Calculated properties

Q: What does HSE06 give for a film, in (100) orientation, of BaPd2Sb2 (barium palladium antimonide) (thickness ~7 Å, Cu replacing the outermost Pd atoms)?
A: The calculated bandgap energy is 0.0 eV.

Task: estimate the HSE06 result for intermetallic Ti2CoZn in No. 123.
Answer: calculated bandgap energy 0.0 eV

Q: What does HSE06 give for the (010) face of Ag2SiTe3 in No. 9 (slab thickness = 6.6 Å)?
A: The calculated bandgap energy is 1.0 eV.

Task: estimate the HISS+SOC result for the (11-20) face of BaTlAs (barium thallium arsenide) in No. 156 (slab thickness = 11.5 Å).
Answer: calculated bandgap energy 0.9 eV

Q: What does HSE06 give for intermetallic Ca2Pt2Cd in No. 71?
A: The calculated bandgap energy is 0.0 eV.

Q: What does r2SCAN+D3(BJ) give for a 2D sheet of BiSb3Se4Te2 in No. 8 (2-layer)?
A: The calculated bandgap energy is 0.9 eV.

Task: estimate the HISS result for the (010) face of InGaAlP3 (indium gallium aluminum phosphide) in No. 9 (slab thickness = 11.9 Å).
Answer: calculated bandgap energy 2.3 eV

Measurements on ZnSnO3 (phase not stated) find a band gap of 3.5 eV (1e+20 carriers per cm³).
Task: estimate the HISS result for the (010) face of ZnSnO3 (zinc tin oxide) in No. 30 (slab thickness = 7.8 Å).
Answer: calculated bandgap energy 3.4 eV

Task: estimate the r²SCAN result for the (001) surface of Ir6NiGa5 in Immm (12.7 Å film).
Answer: calculated bandgap energy 0.0 eV

Task: estimate the HSE06 result for the (100) face of intermetallic TaW4 in No. 87 (slab thickness = 10.7 Å).
Answer: calculated bandgap energy 0.0 eV

Experimentally, Ag2ZnGeS4 (tetragonal, I-42m) has a band gap of 2.5 eV.
Task: estimate the r2SCAN+SOC result for Ag2ZnGeS4 in No. 31.
Answer: calculated bandgap energy 1.2 eV

Task: estimate the HSE06+D3 result for a 2D sheet of Hf3TiS4Se4 in No. 8 (number of layers: 1).
Answer: calculated bandgap energy 1.1 eV